crystal & space group & theory & result & lab value \\
\hline
orthorhombic Ag2SO4 & Fddd & r²SCAN & density 5.41 g/cm³; cohesive energy 3.83 eV/atom & density = 5.45 g/cm³ (orthorhombic, 302.4 K) \\
GaO$_{2}$Rb & I-42d & r²SCAN & density 4.79 g/cm³; energy above competing phases -82 meV/atom; cohesive energy 4.33 eV/atom & - \\